Q: What does r²SCAN give for LaPt$_{3}$P (lanthanum platinum phosphide) (space group I4mm)?
A: The second-order elastic constant C$_{11}$ is 232 GPa, the second-order elastic constant C$_{12}$ is 128 GPa, the second-order elastic constant C$_{13}$ is 132 GPa, the second-order elastic constant C$_{33}$ is 263 GPa, the second-order elastic constant C$_{44}$ is 68.8 GPa and the second-order elastic constant C$_{66}$ is 61.5 GPa.